Computed values

MnAl2I6Br2 in No. 12 by r2SCAN+U+rVV10 → calculated direct gap Eg^dir 3.34 eV, bandgap calculated with spin–orbit coupling (SOC) 3.18 eV
RbCeS2Cl in No. 11 by DFT-HSE06 → calculated direct gap Eg^dir 2.44 eV, bandgap calculated with spin–orbit coupling (SOC) 2.17 eV
La3CeO4Se3 in Amm2 by DFT-HSE06 → calculated direct gap Eg^dir 1.90 eV
W2MoSe4S2 in P3m1 by DFT-HSE06 → calculated direct gap Eg^dir 1.15 eV, bandgap calculated with spin–orbit coupling (SOC) 0.83 eV, calculated minimum direct band gap with spin-orbit coupling 0.83 eV
Na2SiH6 in Fm-3m by DFT-r2SCAN → calculated direct gap Eg^dir 2.45 eV
C18H14N4O2 in No. 2 by DFT-HSE06 → calculated direct gap Eg^dir 3.88 eV, bandgap calculated with spin–orbit coupling (SOC) 3.82 eV
Sr2ZrWO6 in No. 2 by DFT-HSE06 → calculated direct gap Eg^dir 0.93 eV
CdInPSe in No. 160 by DFT-HSE06 → calculated direct gap Eg^dir 1.36 eV, bandgap calculated with spin–orbit coupling (SOC) 1.29 eV
Cs4Zn2PbSn in No. 38 by DFT-r2SCAN → calculated direct gap Eg^dir 0.86 eV, bandgap calculated with spin–orbit coupling (SOC) 0.87 eV
KTlMg2F6 in No. 123 by DFT-HSE06 → calculated direct gap Eg^dir 5.83 eV, bandgap calculated with spin–orbit coupling (SOC) 5.54 eV, calculated minimum direct band gap with spin-orbit coupling 5.54 eV
C14H16N2O6S2 in P21/c by DFT-HSE06 → calculated direct gap Eg^dir 3.24 eV, bandgap calculated with spin–orbit coupling (SOC) 3.11 eV
LiLa2AgO2S2 in No. 115 by DFT-HSE06 → calculated direct gap Eg^dir 3.33 eV, bandgap calculated with spin–orbit coupling (SOC) 3.32 eV